Crystal; Space group; System; Functional; Result
Au3 Mg2 Ni1; R-3m; -; HSE06; bulk modulus K 109 GPa
Ag1 Ba1 Ca1 Ir1 N1; Imma; +1% (001) biaxial strain; r²SCAN; "largest Ag–ligand distance in the first coordination shell 3.325 Å; εzz (z normal to the (001) plane) -0.920 %"